Simulation summary

Task: estimate the r2SCAN ΔSCF on r2SCAN+rVV10 geometries result for an O atom (in C6H19AlHfN3O2; bonded to Al and Hf) of the adsorbed product of the step Al-O-H* + Hf(NMe2)4 → Al-O-Hf(NMe2)3* + HNMe2 (earlier: AlMe3 monomer binds at O-H and loses Me as CH4, then H2O replaces the grafted group's Me with OH, releasing CH4 (twice)) on SiO₂(101) (α-cristobalite, single SiOH: 4.9 nm⁻²) (adsorbate coverage of 0.61 per nm²) (remark: its lab check passed, but had no case like this; the product may have lower forms).
Answer: O 1s core-level binding energy (CLBE, from the surface's pre-adsorption vacuum level, aligned to one measured peak) 536.01 eV, ΔEB(O 1s) relative to the substrate line -1.97 eV, initial-state term of ΔEB(O 1s) relative to the substrate line -1.20 eV and screening component of the substrate-referenced oxygen 1s binding-energy shift -0.77 eV